First-principles data

- W substituting for Cu at the (211) twin boundary in θ-CuAl2, 1.36 solute atoms per nm²: RPBE (remark: not checked against measurements; may include another fault beside the boundary) ΔE_seg, most stable site, referenced to the like site in bulk CuAl2 (negative for binding) -0.58 eV